Simulation summary

Crystal, Symmetry, System, Method, Remark, Result
c-[C(CH2CH3)(O)CHCCHCH]* + O* → c-[C(CH2CH3)(O)CCCHCH]* + OH* on Rh(211), -, -, harmonic transition-state theory on r2SCAN+rVV10//rev-vdW-DF2, the same calculation in rev-vdW-DF2 missed its lab check on barriers; the slab's lower magnetic state isn't used, "log10 of the forward rate coefficient in s⁻¹ per surface site at 200 °C, for unit coverages of the reactants 3.4; log10 of the forward rate coefficient in s⁻¹ per surface site at 300 °C, for unit coverages of the reactants 5.1; log10 of the forward rate coefficient in s⁻¹ per surface site at 400 °C, for unit coverages of the reactants 6.3; 300 °C reverse rate constant per site at unit coverages, log10(k/s⁻¹) 1.1"
Au, Fm-3m, extrinsic stacking fault on (111), PBEsol on r2SCAN geometries, not checked against measurements, fault energy per unit area 33.5 mJ/m²
"barium-doped Hf0.5Zr0.5O2 in the polar Pca2_1 phase, Ba on 3.12% of cation sites with compensating V_O on 1.56% of O sites", -, "(111) layer strained biaxially by -2%, random alloy modelled by a single Zr16Hf15BaO63 SQS, no domain walls, long axis as 1 and polarization direction as 3, fluorite taken as the nonpolar reference", LDA, not checked against measurements, "effective piezoelectric coefficient d33,f of a clamped film along the film normal -3.66 pm/V"
"SiO2 on InGaZnO4 (both amorphous, model 2)", -, O atom (bonded to 1 Si at 1.60 Å and 1 Zn at 1.91 Å with an angle of 124°; 3.2 Å from the defect's centre; 0.1 Å into the amorphous SiO2 from the interface) at an O vacancy with added 2 F (charge 0; 1.5 Å into the amorphous InGaZnO4 from the interface) in a stack, PBEsol ΔSCF on HSE06 geometries, atoms' shifts narrowly missed their lab check; one small model of the interface; includes a wider rearrangement of the stack, "O 1s binding energy shift with respect to the same atom without the defect -0.65 eV; O 1s chemical shift due to initial-state effects, relative to the same atom in the defect-free system -0.83 eV; screening part of the defect-induced O 1s core-level shift (same atom, with vs. without the defect) 0.18 eV"
"e + TaF → Ta+ + F- + e (ion-pair production, gas phase)", -, -, ωB97M-V//ωB97X-D3(BJ), not checked against measurements; an atom's spin-orbit lowering may be too small, 0 K thermochemical threshold energy 10.29 eV
amorphous In-Ga-Zn oxide (In:Ga:Zn = 5:1:6), -, "O atom (neighbours Ga at 1.85 Å (which has 4 O), Zn at 2.03 Å (4 O), In at 2.13 Å (5 O); 3.26 Å from the defect) at an O vacancy (charge +2; the missing O was bonded to 3 In; nearest metals In at 2.3 Å, In at 2.5 Å, In at 3.0 Å, In at 3.2 Å and In at 3.3 Å)", LAK ΔSCF on r2SCAN geometries, "not checked against measurements; a learned potential made the glass; includes a lasting rearrangement of the glass; without the cell's charged background, about 0.2 eV higher per unit of positive charge", oxygen 1s core-level binding energy minus its mean value in the film without defects -0.02 eV
bare Mo(110), -, "reaction AlMe2(OiPr) → AlMe2* + OiPr* (AlMe2(OiPr) = isopropoxodimethylaluminium), 1.12 nm² cell", RPBE//r2SCAN+rVV10, not checked against measurements; other bonds change too, "reaction energy to the adsorbed products, relative to the separated reactants -0.86 eV"
α-quartz SiO2, P3221, "B on Si's site next to P on Si's site, charge 0, atom: P with 4 O at 1.46 to 1.58 Å, part of the defect", PBEsol ΔSCF on r2SCAN geometries, "such values missed their lab check, which had only other elements", P 2p BE shift referenced to the phosphorus-on-silicon defect with charge +1 -2.33 eV
L12 ScAl3, Pm-3m, substitutional Ta on the Al site, RPBE, not checked against measurements, "minimum principal component of the elastic dipole tensor (positive = expansive) 2.2 eV; intermediate eigenvalue of the elastic dipole tensor (positive for lattice expansion) 2.2 eV; elastic dipole tensor, max. principal value (> 0 for expansion) 6.7 eV"
SiCl3CH2CHCH2* → SiCl2CH2CHCH2* + Cl* step on the Ni-terminated δ-Ni2Si(100) slab (axes b < a < c), -, -, harmonic transition-state theory on rev-vdW-DF2, this method missed its lab check on barriers, "log10 of the forward rate coefficient in s⁻¹ at 200 °C 8.5; log10 of the forward rate coefficient in s⁻¹ at 300 °C 9.2; log10 of the forward rate coefficient in s⁻¹ at 400 °C 9.6; 300 °C reverse rate constant per site at unit coverages, log10(k/s⁻¹) -1.4; log10 of the reaction probability per gas-surface collision at 300 °C 0.0"
chromium at the (10-12)[1-210] symmetric tilt grain boundary in hcp ruthenium, -, areal solute density 1/0.69 nm⁻², r²SCAN, this method missed its lab check, "segregation energy at the most stable site, relative to a substitutional site in bulk Ru (negative = favorable segregation) -0.41 eV"
one Y atom on free-standing monolayer h-BN with a four-atom hole (one N and its three neighbours) whose 6 rim atoms are replaced by O, -, at the transition state for passing through, r2SCAN+rVV10, -, energy penalty for distorting the sheet 2.08 eV